Calculated properties

## tetragonal BiGaHf4 (space group I422, #97)
r²SCAN results
CIE 1976 lightness: 73
a* value: 1
yellowness (b*): -1
colour coordinate C* (CIELAB): 2

## monoclinic IrSc3C4 (space group C2/m, #12)
r²SCAN results
CIE 1976 lightness: 71
a* value: -2
yellowness (b*): 0.00
colour coordinate C* (CIELAB): 2

## tetragonal NiBaS2 (space group P4/nmm, #129)
r²SCAN results
CIE 1976 lightness: 49
a* value: 4
yellowness (b*): -5
colour coordinate C* (CIELAB): 6

## Ca4ScNb3N8 (space group R-3m)
r²SCAN results
CIE 1976 lightness: 57
a* value: -7
yellowness (b*): -12
colour coordinate C* (CIELAB): 14

## trigonal In2Mg2CaSr (space group P-3m1, #164)
r²SCAN results
CIE 1976 lightness: 78
a* value: 4
yellowness (b*): 3
colour coordinate C* (CIELAB): 5

## Sc5Rh6In (space group Immm)
r²SCAN results
CIE 1976 lightness: 72
a* value: 6
yellowness (b*): 14
colour coordinate C* (CIELAB): 15

## orthorhombic SnIn2Pt2RhY3 (space group Amm2, #38)
r²SCAN results
CIE 1976 lightness: 75
a* value: -1
yellowness (b*): -1
colour coordinate C* (CIELAB): 1

## La2IrSi (space group Amm2)
r²SCAN results
CIE 1976 lightness: 76
a* value: -2
yellowness (b*): 1
colour coordinate C* (CIELAB): 3

## tetragonal ScY2 (space group I4/mmm, #139)
r²SCAN results
CIE 1976 lightness: 75
a* value: -2
yellowness (b*): 3
colour coordinate C* (CIELAB): 3

## NbReSi (space group P-62m)
r²SCAN results
CIE 1976 lightness: 79
a* value: -4
yellowness (b*): 1
colour coordinate C* (CIELAB): 4

## Sc5CuAg4 (space group P4/mmm)
r²SCAN results
CIE 1976 lightness: 66
a* value: 10
yellowness (b*): -1
colour coordinate C* (CIELAB): 10

## tetragonal SnZnZr4 (space group P4/mcc, #124)
r²SCAN results
CIE 1976 lightness: 77
a* value: -1
yellowness (b*): 5
colour coordinate C* (CIELAB): 6

## hexagonal Ga3Sc5 (space group P63/mcm, #193)
r²SCAN results
CIE 1976 lightness: 76
a* value: 4
yellowness (b*): 12
colour coordinate C* (CIELAB): 13

## tetragonal NbTiZrHf (space group P4mm, #99)
r²SCAN results
CIE 1976 lightness: 81
a* value: -1
yellowness (b*): 4
colour coordinate C* (CIELAB): 4

## orthorhombic AgLa2Se (space group Cmcm, #63)
r2SCAN+rVV10 results
CIE 1976 lightness: 68
a* value: 4
yellowness (b*): 5
colour coordinate C* (CIELAB): 7

## orthorhombic Zr5HfN3 (space group Cmmm, #65)
r²SCAN results
CIE 1976 lightness: 71
a* value: 0.00
yellowness (b*): 1
colour coordinate C* (CIELAB): 1

## monoclinic Cu5Pt2La4 (space group P2/m, #10)
r²SCAN results
CIE 1976 lightness: 75
a* value: 2
yellowness (b*): 2
colour coordinate C* (CIELAB): 3

## Y5AuGa2 (space group I4/mcm)
r²SCAN results
CIE 1976 lightness: 79
a* value: 2
yellowness (b*): 18
colour coordinate C* (CIELAB): 18

## monoclinic Ga6InAg2 (space group C2/m, #12)
r²SCAN results
CIE 1976 lightness: 92
a* value: -1
yellowness (b*): 0.00
colour coordinate C* (CIELAB): 1

## PdCu3 (space group I4/mmm)
r²SCAN results
CIE 1976 lightness: 83
a* value: 1
yellowness (b*): 6
colour coordinate C* (CIELAB): 6

## rhombohedral Y8CTe4S3 (space group R-3m, #166)
r²SCAN results
CIE 1976 lightness: 65
a* value: 2
yellowness (b*): 13
colour coordinate C* (CIELAB): 13

## La8Ag2Al (space group C2/m)
r²SCAN results
CIE 1976 lightness: 85
a* value: -1
yellowness (b*): 4
colour coordinate C* (CIELAB): 4

## tetragonal Al2Ru (space group I4/mmm, #139)
r²SCAN results
CIE 1976 lightness: 73
a* value: 1
yellowness (b*): -6
colour coordinate C* (CIELAB): 6

## monoclinic La6CP2Se3 (space group C2/m, #12)
r2SCAN+rVV10 results
CIE 1976 lightness: 56
a* value: -5
yellowness (b*): -5
colour coordinate C* (CIELAB): 7

## Sr2Pd3Ge4Si (space group P-4m2)
r²SCAN results
CIE 1976 lightness: 78
a* value: 1
yellowness (b*): 10
colour coordinate C* (CIELAB): 11

## hexagonal Sn3Ca5 (space group P63/mcm, #193)
r²SCAN results
CIE 1976 lightness: 74
a* value: -1
yellowness (b*): -3
colour coordinate C* (CIELAB): 3

## tetragonal MoZr2B2 (space group P4/mbm, #127)
r²SCAN results
CIE 1976 lightness: 73
a* value: 2
yellowness (b*): -4
colour coordinate C* (CIELAB): 5

## tetragonal In4Au15Ag (space group P4/mmm, #123)
r²SCAN results
CIE 1976 lightness: 87
a* value: 4
yellowness (b*): 9
colour coordinate C* (CIELAB): 10

## tetragonal MoV2Ti (space group P4/mmm, #123)
r²SCAN results
CIE 1976 lightness: 80
a* value: 1
yellowness (b*): 2
colour coordinate C* (CIELAB): 2

## CaOsSi (space group P4/nmm)
r²SCAN results
CIE 1976 lightness: 66
a* value: 2
yellowness (b*): 0.00
colour coordinate C* (CIELAB): 2

## tetragonal Ga4AgNi3La2 (space group P-4m2, #115)
r²SCAN results
CIE 1976 lightness: 79
a* value: 4
yellowness (b*): 6
colour coordinate C* (CIELAB): 7

## hexagonal InPtZr (space group P-62c, #190)
r²SCAN results
CIE 1976 lightness: 80
a* value: -1
yellowness (b*): 6
colour coordinate C* (CIELAB): 7